According to MACE-MPA-0 (machine-learned potential), Ta2HfC3 (Immm) has a softest optical mode frequency at q = 0 (negative if unstable) of 109.9 cm^-1.